DFT results

clinopyroxene CaMnGe<sub>2</sub>O<sub>6</sub> by r2SCAN+U (remark: without LO-TO splitting) => highest-frequency Γ mode without LO–TO splitting 836 cm^-1
hcp Co (space group P63/mmc) by r²SCAN => thermal expansion coefficient along the a axis at room temperature 12.4 ppm/°C, thermal expansion coefficient along the b axis at room temperature 12.4 ppm/°C, c-axis CTE at room temperature 22.0 ppm/°C [expt.: linear thermal expansion coefficient = 12 10⁻⁶/K (hexagonal, in the basal plane, 298 K, measured at 60 C, reduced to room temperature), linear thermal expansion coefficient = 14 10⁻⁶/K (hcp (A3), along c)]
Ag2CdGeTe4 (space group I-4) by r2SCAN+rVV10 => frequency of the highest phonon mode 222 cm^-1, highest LO phonon frequency at Γ 221 cm^-1, average phonon frequency ⟨ω⟩ 108 cm^-1, Debye characteristic temperature from the first moment of the phonon spectrum 206 K, maximum phonon gap 47 cm^-1, E<sub>ZPE</sub> 20.0 meV/atom
monoclinic SbOSe (space group No. 5), calculated at 600 K by r2SCAN+rVV10 => median group velocity v<sub>g</sub> of the heat carriers in the most thermally resistive direction 1.0 km s⁻¹, median τ of heat-carrying phonons along the direction of lowest κ 3.0 ps
hexagonal germanium monosulfide (space group No. 186), calculated at 300 K by r2SCAN+rVV10 => lattice thermal conductivity 4.7 W/mK, phonon thermal conductivity of the isotopically pure crystal 4.8 W/mK, lattice contribution to the thermal conductivity with 100 nm grains 3.6 W/mK, thermal diffusivity due to phonons 2.9 mm²/s, isochoric volumetric heat capacity 1.63 MJ/(m³ K), heat-capacity-weighted anharmonic linewidth-to-frequency ratio in percent 2.7 [expt.: GeS (Pnma): thermal conductivity = 2 W/(m K) (single crystal, 298 K, approximate)]
RbH3P2O6 (space group P-1), at 300 K by r²SCAN => frequency below which phonons contribute 50% of κ<sub>L</sub> 42 cm^-1, frequency below which phonons contribute 90% of κ<sub>L</sub> 400 cm^-1
monoclinic Zn<sub>2</sub>SnTa<sub>2</sub>O<sub>8</sub> (space group No. 15) by r²SCAN (remark: has imaginary modes) => wavenumber of the most imaginary phonon mode -51 cm^-1, frequency of the highest phonon mode 799 cm^-1, highest LO phonon frequency at Γ 799 cm^-1
trigonal Ca<sub>2</sub>MgS<sub>3</sub> (space group No. 164), calculated at 600 K by r²SCAN => κ<sub>L</sub>,a 3.8 W/mK, b-direction phonon thermal conductivity k<sub>ph</sub> 3.8 W/mK, c-axis lattice thermal conductivity 4.5 W/mK
monoclinic Ca<sub>2</sub>TiTaO<sub>6</sub> (space group No. 12) by r2SCAN+U (remark: without LO-TO splitting) => highest-frequency Γ mode without LO–TO splitting 812 cm^-1
FeB-type titanium monosilicide, conduction-band electrons by HSE06 + spin-orbit coupling => maximum power factor divided by relaxation time at room temperature 6.9 ×10¹⁰ W/(m K² s), maximum power factor divided by relaxation time at 600 K 18 ×10¹⁰ W/(m K² s), maximum power factor divided by relaxation time at 900 K 21 ×10¹⁰ W/(m K² s)
orthorhombic CaAu<sub>2</sub> (space group No. 74) by PBEsol + spin-orbit coupling => EPC constant λ 0.27, Σλ_ν/λ for the three lowest phonon branches (ν = 1–3) 40 %, T<sub>c</sub> 0.00 K, superconducting Tc from anisotropic theory 0.00 K, phonon-enhanced Sommerfeld coefficient 3.0 mJ/(K² mol of formula units), density of states at the Fermi level for both spins 0.33 per eV per atom
tetragonal Cd<sub>4</sub>BeS<sub>5</sub> (space group No. 82) by r²SCAN => shortest Be–S bond length 2.14 angstrom, shortest Cd–S bond length 2.53 angstrom
Ba2EuTaO6 (space group R-3, rhombohedral) by r2SCAN and HSE06 => maximum polar LO phonon wavenumber 690 cm^-1
tetragonal CaLaON (space group No. 123) by r2SCAN + spin-orbit coupling (remark: The undoped crystal's own electrons and holes change the coefficient by 10 μV/K or more up to 10¹⁹ per cm³ at 600 K and up to 10²⁰ at 900 K, and the second set's often at heavier doping and lower temperature too. Those values, of which some even have their sign reversed, hang on the gap, and on giving electrons and holes the same relaxation time. r2SCAN usually makes a gap too narrow. HSE06 gives these bands a gap of 0.90 eV) => number density of carriers of each sign without doping at room temperature 4.3e+16 cm^-3, number density of carriers of each sign without doping at 600 K 2.3e+18 cm^-3, number density of carriers of each sign without doping at 900 K 1.2e+19 cm^-3
SrIrTeO6 (space group P312) by r²SCAN => average self-force constant of Sr 96 N/m, average self-force constant of Ir 657 N/m, average self-force constant of Te 638 N/m, average self-force constant of O 225 N/m
double perovskite Ba2CoWO6 by r2SCAN+U => average self-force constant of Ba 114 N/m, average self-force constant of Co 139 N/m, average self-force constant of W 601 N/m, average self-force constant of O 187 N/m
tetragonal Ca<sub>4</sub>BiPO (space group No. 107) by r²SCAN (remark: signs depend on the cell's orientation) => electronic contribution to the electro-optic coefficient r13 0.19 pm/V, electronic contribution to the electro-optic coefficient r33 -0.61 pm/V, electronic contribution to the electro-optic coefficient r51 0.21 pm/V
CmHBr2 (space group P63/mmc) by r2SCAN+rVV10 => rms displacement of Cm along c at 298 K 0.107 angstrom, Cm rms vibrational amplitude normal to the c-axis at 298 K 0.077 angstrom, H c-axis RMS displacement at 298 K 0.172 angstrom, u<sub>rms</sub>,⊥c(H, 298 K) 0.137 angstrom, Br c-axis RMS displacement at 298 K 0.104 angstrom, u<sub>rms</sub>,⊥c(Br, 298 K) 0.107 angstrom
In3AlN4 (space group Cm) by r²SCAN => Fröhlich binding energy for holes 67 meV, Fröhlich polaron binding energy E<sub>p</sub> (electron) 22 meV
Ca3AsN (space group Pnma) by r²SCAN => constant-volume temperature coefficient of the bandgap at room temperature -0.06 meV/K, constant-volume zero-point band-gap renormalisation -92 meV, phonon-induced band gap shift at room temperature (fixed lattice, including zero-point motion) -93 meV
ZrTeO5 (space group C2/c) by r²SCAN => convex hull distance ΔE<sub>hull</sub> 0.0 meV/atom, E<sub>coh</sub> per atom 5.33 eV atom⁻¹, mass per unit volume 5.61 g/cm^3, E<sub>form</sub> (SOC) -2.157 eV atom⁻¹
cubic Zn<sub>8</sub>Se<sub>7</sub>S (space group No. 216), holes by r2SCAN + spin-orbit coupling => maximum power factor divided by relaxation time at room temperature 7.6 ×10¹⁰ W/(m K² s), maximum power factor divided by relaxation time at 600 K 25 ×10¹⁰ W/(m K² s), maximum power factor divided by relaxation time at 900 K 45 ×10¹⁰ W/(m K² s)
olivine-type LiInSiO<sub>4</sub>, conduction-band electrons by r2SCAN + spin-orbit coupling => 900 K Seebeck coefficient when doped to 1e+18 carriers per cubic centimeter -526 μV K⁻¹, 900 K Seebeck coefficient when doped to 1e+19 carriers per cubic centimeter -329 μV K⁻¹, 900 K Seebeck coefficient when doped to 1e+20 carriers per cubic centimeter -150 μV K⁻¹
InAl4Sb5 (space group Imm2), holes by HSE06 + spin-orbit coupling => 900 K Seebeck coefficient when doped to 1e+18 carriers per cubic centimeter 580 μV K⁻¹, 900 K Seebeck coefficient when doped to 1e+19 carriers per cubic centimeter 384 μV K⁻¹, 900 K Seebeck coefficient when doped to 1e+20 carriers per cubic centimeter 200 μV K⁻¹, 900 K Seebeck coefficient when doped to 1e+21 carriers per cubic centimeter 71 μV K⁻¹
svyatoslavite (CAS2) by r²SCAN => piezoelectric stress coefficient e<sub>33</sub> maximized over crystal orientation 0.24 C m⁻², maximum d<sub>33</sub> over all directions 3.3 pC/N, maximum shear piezoelectric coefficient d 6.2 pC/N, absolute value of the hydrostatic piezoelectric charge coefficient 0.8 pC/N, piezoelectric voltage constant g<sub>33</sub> maximized over crystal orientation 52.4 mV m/N, highest thickness coupling coefficient k_t² 0.6 %
Sr6Y2Al4O15 (space group C2) by r²SCAN (remark: signs depend on the cell's orientation) => r22 Pockels coefficient 1.94 pm/V, r41 Pockels coefficient 0.45 pm/V, r32 Pockels coefficient -0.43 pm/V, r61 Pockels coefficient -0.38 pm/V, r12 Pockels coefficient 0.32 pm/V, r52 Pockels coefficient -0.16 pm/V
trigonal YScIrO<sub>6</sub> (space group No. 163) by r²SCAN => Y RMS displacement per axis at 298 K 0.073 angstrom, Sc RMS displacement per axis at 298 K 0.075 angstrom, Ir RMS displacement per axis at 298 K 0.058 angstrom, O RMS displacement per axis at 298 K 0.082 angstrom
monoclinic Pb<sub>3</sub>GeO<sub>5</sub> (space group No. 4) by r²SCAN => elastic constant C<sub>46</sub> 1.8 GPa
monoclinic Co<sub>2</sub>Si(P<sub>2</sub>O<sub>7</sub>)<sub>2</sub> (space group No. 15) by r2SCAN+U => average self-force constant of Co 167 N/m, average self-force constant of Si 787 N/m, average self-force constant of P 1035 N/m, average self-force constant of O 401 N/m
Fe2Ge3O8 (space group C2/m) by r2SCAN+U => Fe RMS displacement per axis at 298 K 0.075 angstrom, Ge RMS displacement per axis at 298 K 0.061 angstrom, O RMS displacement per axis at 298 K 0.071 angstrom
orthorhombic Ag<sub>2</sub>SnSe<sub>2</sub>S (space group No. 36) by r2SCAN+rVV10 and r2SCAN => largest squared electromechanical coupling factor for thickness-shear vibration 2.7 %, highest e<sub>31</sub>,f under substrate clamping 0.35 C m⁻², largest piezoelectric energy harvesting (PEH) figure of merit 1.0 GPa
rhombohedral ZnFeTi(PO<sub>4</sub>)<sub>3</sub> (space group No. 161) by HSE => optical dielectric constant 3.29, refractive index n 1.81, birefringence magnitude 0.000, optical reflectivity at photon energies below E<sub>g</sub> 0.084, high-frequency polarizability α<sub>∞</sub> 22.4 Å³ per formula unit